Calculated properties

At the SCAN0 level, Cd_{Hg} in α-HgS (doped with 8.33% cadmium) (remark: doubtful: differences from other cells or methods may come from unequal k-meshes, smearings or other settings) shows a calculated widest gap near the Fermi level of 2.995 eV and a calculated gap between filled and empty levels of 2.995 eV. Experiment gives undoped HgS (cinnabar (alpha), P3121) a band gap of 2.1 eV (direct).
According to PBEsol, Cl_{Te} in Cu2GeHgSe2Te2 (space group C2) (1-in-8 replacement) has a density of states within about 0.4 eV of the Fermi level of 0.293 states/eV per atom.
According to PBEsol+D3(BJ), neutral H_{i} in Cl6PbRbSb (space group P312) (27 atoms per supercell) has a net spin moment of the cell of 1 μB and a largest spin moment on one atom of 0.605 μB.
According to HSE06, the (11-20) surface of AgAu2Zn (space group R-3m) (d_slab = 7.2 Å) (remark: doubtful: it includes the strain energy of another functional's geometry) has a surface energy of 0.94 J/m2.
According to HSE06, CuSbTe (space group Pnma) has a calculated widest gap near the Fermi level of 0.462 eV and a calculated gap between filled and empty levels of 0.462 eV.
According to r2SCAN, ordered In0.2Al0.8As0.2P0.2Sb0.6 (space group Cm) (remark: doubtful) has a hole mass (harmonic mean over directions) of 0.222 m_e.
At the OFR2 level, Sc_{Co} in BCo2 (space group I4/mcm) (1-in-16 replacement) (remark: doubtful: it includes the strain energy of another functional's geometry) shows a substitution energy of 0.03 eV.
At the r2SCAN0 level, AuBaLuTe3 (space group Cmcm) shows a calculated band gap of 2.08 eV.
According to LDA, BeBr3Tl (space group C2/m) has a mean electron effective mass of 0.54 m_e.
According to r2SCAN, CoCuNi4 (space group P4/mmm) has a net magnetic moment of 0.74 μB/atom.
At the r2SCAN0 level, Sr2CuF8 (space group C2/m) shows a largest spin moment on one atom of 0.744 μB and a median energy of the optical transitions of 5.560 eV.
According to r2SCAN+SOC, neutral V_{Ga} in GaNbPt6 (space group P4/mmm) (32 atoms per supercell) has a density of states within about 0.4 eV of the Fermi level of 0.471 states/eV per atom.